r2SCANh predicts that Mg2Zr3O8 [P63mc] has a volume of 12.5 Å³ per atom. r2SCAN+D4 gives HfAg3 [P4/mmm, no. 123] a volume of 18.1 Å³ per atom.